gas-phase reaction [NbH5]2 → 2 NbH5 by a collision-limit estimate on ωB97M-V//PBE0-D3(BJ) (remark: not checked against measurements; unsure, as CCSD(T) disagrees) => log10 of an upper bound on the high-pressure rate constant in s⁻¹ (200 °C) -10.5, log10 of an upper bound on the high-pressure rate constant in s⁻¹ (300 °C) -5.4, log10 of an upper bound on the high-pressure rate constant in s⁻¹ (400 °C) -1.8
the gas-phase reaction TaMeF4 → TaF4 + Me by a collision-limit estimate on CCSD(T)//PBE0-D3(BJ) (remark: not checked against measurements) => log10 of an upper bound on the high-pressure rate constant in s⁻¹ (200 °C) -13.9, log10 of an upper bound on the high-pressure rate constant in s⁻¹ (300 °C) -8.3, log10 of an upper bound on the high-pressure rate constant in s⁻¹ (400 °C) -4.4
the gas-phase reaction [GeH2]2 → 2 GeH2 by a collision-limit estimate on ωB97M(2)//PBE0-D3(BJ) (remark: not checked against measurements) => log10 of an upper bound on the high-pressure rate constant in s⁻¹ (200 °C) -2.5, log10 of an upper bound on the high-pressure rate constant in s⁻¹ (300 °C) 0.8, log10 of an upper bound on the high-pressure rate constant in s⁻¹ (400 °C) 3.2
the gas-phase reaction SiCl3Br → SiCl2Br + Cl by a collision-limit estimate on ωB97M-V//PBE0-D3(BJ) (remark: not checked against measurements) => log10 of an upper bound on the high-pressure rate constant in s⁻¹ (200 °C) -32.6, log10 of an upper bound on the high-pressure rate constant in s⁻¹ (300 °C) -23.8, log10 of an upper bound on the high-pressure rate constant in s⁻¹ (400 °C) -17.7
the gas-phase reaction BCl2(NEt2) → BCl(NEt2) + Cl by a collision-limit estimate on CCSD(T)//PBE0-D3(BJ) (remark: not checked against measurements) => log10 of an upper bound on the high-pressure rate constant in s⁻¹ (200 °C) -37.2, log10 of an upper bound on the high-pressure rate constant in s⁻¹ (300 °C) -27.6, log10 of an upper bound on the high-pressure rate constant in s⁻¹ (400 °C) -20.9
the gas-phase reaction Co(thd)2 → Co(thd) + thd, thd: 2,2,6,6-tetramethyl-3,5-heptanedionato by a collision-limit estimate on ωB97M(2)//PBE0-D3(BJ) (remark: not checked against measurements) => log10 of an upper bound on the high-pressure rate constant in s⁻¹ (200 °C) -26.6, log10 of an upper bound on the high-pressure rate constant in s⁻¹ (300 °C) -18.1, log10 of an upper bound on the high-pressure rate constant in s⁻¹ (400 °C) -12.2
gas-phase reaction SbCl2(NEtMe) → SbCl2 + NEtMe by a collision-limit estimate on CCSD(T)//PBE0-D3(BJ) (remark: not checked against measurements) => log10 of an upper bound on the high-pressure rate constant in s⁻¹ (200 °C) -6.9, log10 of an upper bound on the high-pressure rate constant in s⁻¹ (300 °C) -2.3, log10 of an upper bound on the high-pressure rate constant in s⁻¹ (400 °C) 1.0
the gas-phase reaction HfF4(NH2Me) → HfF4 + MeNH2 by a collision-limit estimate on ωB97M(2)//PBE0-D3(BJ) (remark: not checked against measurements) => log10 of an upper bound on the high-pressure rate constant in s⁻¹ (200 °C) 5.0, log10 of an upper bound on the high-pressure rate constant in s⁻¹ (300 °C) 7.2, log10 of an upper bound on the high-pressure rate constant in s⁻¹ (400 °C) 8.7
gas-phase reaction SiCl2(OH2) → SiCl2 + H2O by a collision-limit estimate on r2SCAN-D4//PBE0-D3(BJ) (remark: not checked against measurements) => log10 of an upper bound on the high-pressure rate constant in s⁻¹ (200 °C) 11.3, log10 of an upper bound on the high-pressure rate constant in s⁻¹ (300 °C) 12.2, log10 of an upper bound on the high-pressure rate constant in s⁻¹ (400 °C) 12.8
gas-phase reaction SnH3(NEtMe) → SnH2(NEtMe) + H by a collision-limit estimate on PBE0-D3(BJ) (remark: not checked against measurements) => log10 of an upper bound on the high-pressure rate constant in s⁻¹ (200 °C) -14.3, log10 of an upper bound on the high-pressure rate constant in s⁻¹ (300 °C) -8.9, log10 of an upper bound on the high-pressure rate constant in s⁻¹ (400 °C) -5.1
the gas-phase reaction GaH2Br → GaHBr + H by a collision-limit estimate on r2SCAN-D4//PBE0-D3(BJ) (remark: not checked against measurements) => log10 of an upper bound on the high-pressure rate constant in s⁻¹ (200 °C) -17.7, log10 of an upper bound on the high-pressure rate constant in s⁻¹ (300 °C) -11.6, log10 of an upper bound on the high-pressure rate constant in s⁻¹ (400 °C) -7.4
gas-phase reaction Cu(triaz) → Cu + triaz, triaz: 1,3-diisopropyltriazenido by a collision-limit estimate on r2SCAN-D4//PBE0-D3(BJ) (remark: not checked against measurements) => log10 of an upper bound on the high-pressure rate constant in s⁻¹ (200 °C) -10.8, log10 of an upper bound on the high-pressure rate constant in s⁻¹ (300 °C) -5.9, log10 of an upper bound on the high-pressure rate constant in s⁻¹ (400 °C) -2.5